Computed values

DFT-r2SCAN run on an O vacancy with added F near the interface of amorphous HfO2 on amorphous SiO2, 0.8 Å into the amorphous SiO2 from interface 1 (remark: one site in one model; a nearby site is lower; a lower state of another sort isn't counted; not checked against measurements) finished: binding energy versus interstitial F 4.8 Å into amorphous SiO2, positive if bound, p-type limit with E_F at the a-HfO2 VBM = 4.44 eV